Simulation summary

## O6 Rb2 Te1 W1 [#215]
r2SCAN results
shear modulus: 18 GPa
E: 47 GPa